{"compound": "CuAgSb", "space_group": "F-43m, No. 216", "system": "biaxially strained by -4.5% in the (001) plane", "method": "HSE06", "remark": "doubtful", "energy relative to the unstrained structure [meV atom⁻¹]": 17.00}
{"compound": "Ba2SrCl6", "space_group": "P-62m", "system": "+4.5% shear strain between [1-100] and [0001]", "method": "r2SCAN", "energy relative to the unstrained structure [meV atom⁻¹]": 3.618, "stress in shear [GPa]": 0.922}
{"compound": "TaP", "space_group": "I41md", "system": "-1.6% biaxial strain in the (001) plane", "method": "HSE06", "energy relative to the unstrained structure [meV atom⁻¹]": 11.89, "average of the two in-plane principal stresses (tension taken as positive) [GPa]": -8.118}
{"compound": "barium zinc tungstate", "space_group": "Fm-3m, No. 225", "system": "biaxially strained by +2.4% in the (110) plane", "method": "PET-OMAD-S (machine-learned potential)", "energy relative to the unstrained structure [meV atom⁻¹]": 11.22, "average of the two in-plane principal stresses (tension taken as positive) [GPa]": 5.445}
{"compound": "nickel trialuminide", "space_group": "C2/m, No. 12", "system": "ε = +2% along [100], all other strain components zero", "method": "MEAM (force field)", "energy relative to the unstrained structure [meV atom⁻¹]": 6.331, "longitudinal stress in uniaxial tension (+) or compression (−) [GPa]": 3.179}
{"compound": "Ra2NaO6Br", "space_group": "Fm-3m, No. 225", "system": "-1.5% (001) biaxial strain, out-of-plane dimension fixed", "method": "LAK", "energy relative to the unstrained structure [meV atom⁻¹]": 5.025, "average of the two in-plane principal stresses (tension taken as positive) [GPa]": -3.153}
{"compound": "strontium carbonate", "space_group": "R3m, No. 160", "system": "biaxially strained by -1.5% in the (11-20) plane", "method": "r2SCAN", "energy relative to the unstrained structure [meV atom⁻¹]": 2.634, "average of the two in-plane principal stresses (tension taken as positive) [GPa]": -1.885}
{"compound": "HfSiC2", "space_group": "Pmc2_1, No. 26", "system": "-3.6% (001) biaxial strain, out-of-plane dimension fixed", "method": "r2SCAN", "energy relative to the unstrained structure [meV atom⁻¹]": 53.38, "average of the two in-plane principal stresses (tension taken as positive) [GPa]": -20.07}
{"compound": "zinc-blende ZnSe", "space_group": "F-43m, No. 216", "system": "uniaxial [110] strain of -0.5%", "method": "r2SCAN", "energy relative to the unstrained structure [meV atom⁻¹]": 0.163, "longitudinal stress in uniaxial tension (+) or compression (−) [GPa]": -0.417}
{"compound": "silica", "space_group": "C222_1, No. 20", "system": "uniaxial [001] strain of +1.5%", "method": "BKS (force field)", "energy relative to the unstrained structure [meV atom⁻¹]": 0.835, "longitudinal stress in uniaxial tension (+) or compression (−) [GPa]": 1.151}
{"compound": "K2NaInI4", "space_group": "P2/m", "system": "+1.5% uniaxial strain along [010]", "method": "r2SCAN+rVV10", "energy relative to the unstrained structure [meV atom⁻¹]": 0.345, "longitudinal stress in uniaxial tension (+) or compression (−) [GPa]": 0.183}
{"compound": "BaTaNbO6", "space_group": "Cm", "system": "-0.75% uniaxial strain along [001]", "method": "r2SCAN+SOC", "energy relative to the unstrained structure [meV atom⁻¹]": 0.363, "longitudinal stress in uniaxial tension (+) or compression (−) [GPa]": -0.999}